| Crystal | System | Theory | Remark | Result |
|---|---|---|---|---|
| an In vacancy near the interface of HfO2 on In-terminated InAs(001) | 3.5 Å into the InAs from interface 2, the lower cation-terminated (001) face of InAs against HfO2, at a site bonded to 4 As | HSE06 | one site in one model; a metastable level; not converged with the cell's size; this method missed its lab check | thermodynamic charge transition level ε(0/-1) referenced to the InAs valence band maximum 0.18 eV; thermodynamic transition level (0/-1), energy below the conduction band edge of InAs 0.06 eV; thermodynamic transition level ε(0/-1) relative to the valence band maximum of amorphous HfO2 2.30 eV; EC − Et (0/-1, a-HfO2) 3.25 eV |
| interstitial H in the near-interface region of the Al2O3/In-terminated InAs(001) system | 2.0 Å into the InAs from interface 2, the lower cation-terminated (001) face of InAs against Al2O3, bonded to 1 As at charge +1, bonded to 1 In at charge -1 | TASK | one site in one model; one charge is only metastable; includes a wider rearrangement of the stack; not converged with the cell's size; the same calculation in HSE06 missed its lab check | thermodynamic charge transition level ε(+1/0) referenced to the InAs valence band maximum 1.53 eV; thermodynamic charge transition level ε(+1/-1) referenced to the InAs valence band maximum 0.94 eV |